First-principles data

| Formula | Space group | System | Theory | Remark | Result |
|---|---|---|---|---|---|
| LiTaNi2Sb2 | I-42d | gap: HSE06, wavelength: 589, thickness: 500 | r²SCAN with independent particles and HSE06's gap, where absorption reaches 1 per μm | by direct transitions alone, 0.67 eV above the indirect gap | photon energy at which the absorption coefficient reaches 1 μm⁻¹ 1.36 eV |
| CsAlI4 | P21/c | - | HSEsol | - | theoretical minimum vertical gap between the valence and conduction bands 4.74 eV; ρ 3.80 g/cm^3; formation energy ΔE_cp relative to the most competing phases -97 meV/atom |
| TaBeB2 | Pnma | - | DFT-r2SCAN | - | ρ 9.90 g/cm^3; E_coh 6.56 eV/atom; N(E_F) 0.19 per eV per atom |
| KMgVO4 | R-3 | - | DFT-r2SCAN | - | shear modulus 29 GPa; tensile modulus 75 GPa |
| TbS2 | P4/nmm | - | r²SCAN+rVV10 | - | E_f -2.00 eV/atom |
| TlAlTi2O6 | Cm | - | r²SCAN+rVV10 | - | shear modulus 36 GPa; tensile modulus 93.6 GPa |
| Na2TlSb | Fm-3m | - | r²SCAN, harmonic | - | minimum optical phonon frequency at q = 0 (r2SCAN, imaginary given as negative) 25 cm⁻¹; r2SCAN frequency of the highest-lying Γ phonon before the LO-TO correction 159 cm⁻¹; r2SCAN frequency of the softest cell-doubling mode (imaginary shown as negative) -34 cm⁻¹; largest-magnitude imaginary frequency in the r2SCAN phonon spectrum (shown as negative, 0 if none) -34 cm⁻¹; upper limit of the r2SCAN phonon spectrum 183 cm⁻¹ |
| Eu2UP3 | Immm | - | DFT-r2SCAN | - | E_f -1.42 eV/atom |